Calculated properties

| formula | symmetry | system | theory | remark | result |
|---|---|---|---|---|---|
| diffusion of fluorine along the Σ3 (112)[11̄0] symmetrical tilt grain boundary in body-centered cubic molybdenum | - | - | RPBE | the same calculation in r2SCAN missed its lab check | E_seg relative to the most stable bulk Mo site (negative = bound) -0.71 eV |
| SiO₂(101) (α-cristobalite, 4.9 single silanols/nm²) | - | band of the O-H stretch of OH bonded to Hf and Si (one mode per cell) at the reacting site after the step O-Hf(OMe)3* + H2O → O-Hf(OH)(OMe)2* + MeOH (earlier: Hf(OMe)4 monomer binds at O-H and loses OMe as MeOH), cell area 1.6 nm² | r²SCAN+rVV10 | the product may have lower forms | average bond length for the stretching mode 0.969 Å; Cartesian interatomic force constant along the bond 46.3 eV/Å² |
| antipolar Pbca-Hf₀.₅Zr₀.₅O₂ with 3.12% of the host cations replaced by barium and 1.56% of the oxygen sites left vacant to compensate | - | epitaxially strained to the (001) plane of the polar phase at -3% biaxial strain, in its own lowest-energy orientation, single Zr₁₆Hf₁₅BaO₆₃ SQS | LDA | not checked against measurements | shortest lattice parameter of the pseudocubic cell 4.849 Å; intermediate pseudocubic lattice parameter 5.061 Å; longest edge of the pseudocubic cell 5.261 Å |
| wurtzite AlN | No. 186 | substitutional Sc on the Al site paired with substitutional B on the Al site (Sc_{Al}–B_{Al}), charge -1, spin 1/2, about C1 symmetry, nucleus: Sc with 5 N at 2.08 to 2.86 Å, part of the defect and with the most spin | r²SCAN on HSE06 geometries | transition-metal guests' couplings missed their lab check; the orbital term is left out, and may be large | ⁴⁵Sc isotropic hfc constant 51.9 MHz; b(⁴⁵Sc) (where A_∥ = a + 2b) 18.9 MHz |
| hydroxylated monoclinic HfO2(001), with 7.6 bridging OH per nm² | - | band of the bend of OH bonded to two Hf (the highest in wavenumber of 4 such; one mode per cell) at the reacting site after the step O-H* + MoO2Cl2 → O-MoO2Cl* + HCl, 1.1 nm² cell | r²SCAN+rVV10 | not checked against measurements; the product may have lower forms | IR intensity per cell with the field normal to the surface 0.1 km/mol |
| low-density amorphous InGaZnO₄ (5.24 g/cm³) | - | Zn atom (bonded to 4 O; to 5 O without the defect; 2.55 Å from the defect) at an O vacancy with one H 4.2 Å away (charge -1; as H on metal; the missing O was bonded to 2 In and 1 Zn; the metals nearest to the vacant site are In at 1.6 Å, In at 1.8 Å, Zn at 2.2 Å, Zn at 2.6 Å and In at 3.4 Å) | LAK on r²SCAN geometries | such values missed their lab check; a learned potential made the glass; metals trap two of the electrons, and in HSE06 such forms are almost never as stable as charge +1 | C_Q (e²qQ/h) of ⁶⁷Zn -21.4 MHz |
| hydroxylated monoclinic ZrO2(-111), with 4.5 bridging OH per nm² | - | C atom (bonded to 3 H and C; one of 3 alike) of intact adsorbed tBuCOOH, coverage 0.75 per nm² | PBEsol ΔSCF on r²SCAN+rVV10 geometries | not checked against measurements; at best metastable, as a reacted form is lower | core-level C 1s binding-energy shift (relative to C bonded to 3 H and C in gaseous tBuCOOH, a mean over 3 such atoms) -0.50 eV |
| amorphous In-Ga oxide (In:Ga = 1:1) | - | O atom (bonded to 1 In and 2 Ga at 1.79 to 2.16 Å), defect-free, quenched sample 8 | r²SCAN with semicore states | such values missed their lab check; a learned potential made the glass | ¹⁷O quadrupole coupling C_Q (eQV_zz/h) 5.81 MHz |
| Ru(Me-amd)2(CO)2 adsorbed on Ru(10-15) precovered with 5.9 CH3 per nm² | - | 1.69 nm² cell, Me-amd: N,N'-dimethylacetamidinate | rev-vdW-DF2 | the layer rearranges into a higher form than its reference, and a lower one may exist; the search may have missed a lower arrangement of the layer | total net Bader charge summed over the adsorbate atoms -1.24 e; ΔWF on adsorption -0.11 eV; largest harmonic frequency of the adsorbed species 3087 cm⁻¹ |
| 4H-SiC | - | substitutional vanadium on the Si site paired with substitutional B on the Si site, 4H polytype, charge -1, spin 1/2, on the hexagonal site of Si and the quasi-cubic site of Si, about C1 symmetry, nucleus: Si with 4 C at 1.86 to 1.89 Å, 3.09 Å from the atom with the most spin | PBEsol on HSE06 geometries | the isotropic part lacks core polarization | Si-29 contact hyperfine constant -45.6 MHz; b(²⁹Si) (A∥ = a + 2b) -1.91 MHz |
| gaseous BO2 | - | name: boron dioxide | G0W0@ωB97X-D3(BJ)//ωB97X-D3(BJ) | not checked against measurements | binding energy of occupied level 1, counted from the highest, with levels of like energy grouped 13.2 eV; binding energy of occupied level 2, counted from the highest, with levels of like energy grouped 13.7 eV; binding energy of occupied level 3, counted from the highest, with levels of like energy grouped 13.9 eV; binding energy of occupied level 4, counted from the highest, with levels of like energy grouped 14.7 eV; binding energy of occupied level 5, counted from the highest, with levels of like energy grouped 15.3 eV; binding energy of occupied level 6, counted from the highest, with levels of like energy grouped 15.7 eV |
| antiparallel bilayer of GaSe-type AlS on PtS2 sliding from AbC AccA to AbC BaaB stacking | - | site letters run upward, cations lowercase and anions uppercase, layers constrained to equal in-plane lattice constants | r²SCAN+rVV10 | not checked against measurements | lattice constant a 3.542 Å; in-plane strain ε_xx = ε_yy of the PtS₂ layer 0.41 %; biaxial strain of the GaSe-type AlS layer -0.42 %; electrostatic potential step change (top − bottom, in vacuum) -70.8 mV; switchable 2D polarization (half the absolute change in out-of-plane dipole moment per unit area) 0.314 pC/m; interlayer binding energy (in AbC AccA stacking) 16.54 meV/Å² |